First-principles data

With transition-state theory on optB88-vdW//r2SCAN+rVV10, we obtain for the reaction C4H7O* + H2O → butanal + OH* at a full inhibitor layer of butanal (bound by butanal → C4H7O* + ½ H2; 4.0 per nm²) on bare tungsten(110) (surface cell area 1.48 nm², p = 10 Pa) (remark: r2SCAN+rVV10 missed its lab check on layers' densities and losses; a higher saddle may lie on the way) an Arrhenius activation energy of the surface reaction starting from the adsorbed state at 250 °C of 1.33 eV, a log10 of the forward rate constant from the adsorbed state (s⁻¹) at 250 °C of 0.3, a log10(k_rev/s⁻¹) at 250 °C of 3.3 and a log10 of the reactive sticking coefficient at 250 °C of -11.7.
Calculations on the reaction O-H* + HfCp(OMe)3 → O-Hf(C5H5)(OMe)2* + MeOH (HfCp(OMe)3 = (cyclopentadienyl)trimethoxohafnium) at a full inhibitor layer of acetic acid (bound by AcOH + OH* → C2H3O2* + H2O; 3.4 per nm²), less one molecule per cell, on amorphous SiO₂ surface with an OH density of 4.1 nm⁻² (surface cell area 1.45 nm², p = 10 Pa) with transition-state theory on ωB97M-V//r2SCAN+rVV10 (remark: not checked against measurements; one patch of a glass that a learned potential made; the slab has a lower form; with estimated vibrations) yield an Arrhenius activation energy of the surface reaction starting from the adsorbed state at 250 °C of 0.64 eV, a log10 of the forward rate constant from the adsorbed state (s⁻¹) at 250 °C of 6.9, a log10(k_rev/s⁻¹) at 250 °C of 6.3, an Ea for desorption of the gaseous product (Arrhenius, 250 °C) of 0.50 eV, a log10(k_des/s⁻¹) of the gaseous product at 250 °C of 12.1 and a log10 of the reactive sticking coefficient at 250 °C of -3.0.
With transition-state theory on r2SCAN+rVV10, we obtain for the reaction [C4H10O3P]H* + Hf(OtBu)4 → [C4H10O3P]Hf(OtBu)3* + tBuOH (Hf(OtBu)4 = tetrakis(tert-butoxo)hafnium) at a full inhibitor layer of butylphosphonic acid (bound by BuPO3H2 → PC4H10O3* + ½ H2; 5.7 per nm²) on bare ruthenium(0001) (surface cell area 1.57 nm², p = 10 Pa) (remark: not checked against measurements; from a constrained structure, not a true saddle; its electronic state is in doubt; the reference layer relaxed to a lower form; with estimated vibrations) an Arrhenius activation energy of the surface reaction starting from the adsorbed state at 250 °C of 4.89 eV, a log10 of the attempt frequency for reaction from the adsorbed state in s⁻¹ at 250 °C of 11.8, a log10 of the forward rate constant from the adsorbed state (s⁻¹) at 250 °C of -35.3 and a log10 of the reactive sticking coefficient at 250 °C of -48.7.
Calculations on the reaction [CH2O3S]H* + RuO4 → [CH2O3S]ORuO2(OH)* at a full inhibitor layer of methanesulfonic acid (bound by MeSO3H + NH2* → CH3SO3* + NH3; 3.4 per nm²), less one molecule per cell, on a-Si₃N₄ surface bearing 4.3 NH₂ groups and 4.3 NH groups per nm² (surface cell area 1.16 nm², p = 10 Pa) with transition-state theory on r2SCAN+rVV10 (remark: not checked against measurements; an unconfirmed saddle; its edge-sharing tetrahedra may be unusually reactive; one patch of a glass that a learned potential made; the slab has a lower form; with estimated vibrations) yield an Arrhenius activation energy of the surface reaction starting from the adsorbed state at 250 °C of 1.26 eV, a log10 of the attempt frequency for reaction from the adsorbed state in s⁻¹ at 250 °C of 11.5, a log10 of the forward rate constant from the adsorbed state (s⁻¹) at 250 °C of -0.6, a log10(k_rev/s⁻¹) at 250 °C of -2.4 and a log10 of the reactive sticking coefficient at 250 °C of -10.2.
With transition-state theory on HSE06-D3(BJ)//r2SCAN+rVV10, we obtain for the reaction O-H* + Hf(NMe2)4 → O-Hf(NMe2)3* + HNMe2 (Hf(NMe2)4 = tetrakis(dimethylamido)hafnium) at a full inhibitor layer of butylamine (bound by BuNH2 + OH* → C4H10N* + H2O; 4.2 per nm²) on amorphous HfO₂ surface with an OH density of 6.7 nm⁻² (surface cell area 1.19 nm², p = 10 Pa) (remark: not checked against measurements; a surface atom is drawn up, over an unknown barrier; an unconfirmed saddle; one patch of a glass that a learned potential made; with estimated vibrations) an Arrhenius activation energy of the surface reaction starting from the adsorbed state at 250 °C of 2.63 eV, a log10 of the forward rate constant from the adsorbed state (s⁻¹) at 250 °C of -15.4, a log10(k_rev/s⁻¹) at 250 °C of 10.3 and a log10 of the reactive sticking coefficient at 250 °C of -28.1.